GLLB-SC gives thallous fluoride-I (P4/nmm) a conduction-band effective mass of 0.40 m0.
PBE+D3(BJ) predicts that HgCd3Cl5Br3 (Cm) has a conduction-band effective mass of 0.43 m0.
DFT-PBE gives SnGeSSe (Pmc21) a conduction-band effective mass of 0.31 m0.
MS2 predicts that a 2D sheet of platinum(IV) sulfide (P-3m1) (thickness 1 layer) has a conduction-band effective mass of 0.41 m0.
PBEsol+D3(BJ) gives CdCaCl4 (C2/m) a conduction-band effective mass of 0.47 m0.
DFT-r2SCAN predicts that Sr6Li2SbAsO12 (R-3) has a conduction-band effective mass of 0.47 m0.
DFT-PBEsol gives SnTlCsCl6 (F-43m) a conduction-band effective mass of 0.48 m0.
DFT (LDA) gives Ta4RbK3O12 (C2) a conduction-band effective mass of 2.77 m0.
DFT-PBEsol predicts that ordered W0.5Mo0.5Te2 (Cm) (remark: doubtful) has a conduction-band effective mass of 0.45 m0.
DFT-PBEsol predicts that ordered GaP0.8Sb0.2 (I-4m2) has a conduction-band effective mass of 0.14 m0.
DFT-PBEsol predicts that Al4AsP3 (P-43m) has a conduction-band effective mass of 0.30 m0.
rSCAN gives LuBiV2O8 (I-4) (remark: doubtful) a conduction-band effective mass of 2.58 m0.